Calculated properties

(11-20)-oriented trigonal AlGaInAs₃ surface in P3m1, 4.1 Å thin film by LDA → calculated lowest direct band-gap energy E_dir 1.780 eV
monoclinic MoWSi₄ in C2/m, neutral missing Mo atom, supercell of 36 atoms by PBEsol → density of states N(E) averaged over approximately EF ± 0.4 eV 0.136 states/eV per atom
(010)-oriented monoclinic Ni₃P₂Cl₂ surface in C2/m, 6.3 Å thin film by optB88-vdW → calculated electronic band gap 0.00 eV
monoclinic GaIn₃TeSe₃ in Cm, two-dimensional (2D) nanosheet, 1-layer-thick film by PET-MAD-S 1.6 (machine-learned potential) (remark: doubtful: it includes the strain energy of another functional's geometry) → formation energy per atom -0.59 eV per atom
3R-MoSe₂, two-dimensional (2D) nanosheet, 3-layer stack by PBE+D3(BJ) (remark: doubtful) → ionization potential 5.00 eV
orthorhombic ZnCd₂MgS₂O₂ in Amm2 by PBE → average distance d_avg from S to the 2 nearest atoms 2.366 angstrom
W₄Te₃S₅, two-dimensional (2D) nanosheet by PBE → density of states N(E) averaged over approximately EF ± 0.4 eV 0.229 states/eV per atom
InAl3O6 in Cm by PBE → volume 10.9 A^3/atom
cubic AlP by PBEsol → a-axis length 5.469 angstrom [experiment: a = 5.46 Å (cubic)]
tetragonal Cr₂WNbN₂ in P4/nmm by PBE → density of states N(E) averaged over approximately EF ± 0.4 eV 0.445 states/eV per atom
Al2MnCu in P4/mmm by PET-OMat-S (machine-learned potential) → volume 13.2 A^3/atom
marcasite-type CuSe₂, In substitutional on Cu, substituted fraction x = 1/8 by PBEsol → energy of substitution -0.48 eV
(100)-oriented tetragonal NiCoHfSi₂ surface in I-4m2, 3.7 Å thin film by PBEsol (remark: doubtful: the cells may differ in a second way, such as a distortion that only some of them made, so their differences needn't come from the stated change) → density of states N(E) averaged over approximately EF ± 0.2 eV 0.568 states/eV per atom
(110)-oriented tetragonal Ru₃NbTa₂ surface in P4/mmm, 6.4 Å thin film by PBEsol → work function Φ 4.62 eV
(100)-oriented FeB-type PtY surface, 10.4 Å thin film by PBEsol → work function Φ 2.57 eV
monoclinic Ag₃O₄ in P2₁/c by r2SCAN+D3(BJ) (remark: doubtful) → density of states N(E) averaged over approximately EF ± 0.4 eV 0.399 states/eV per atom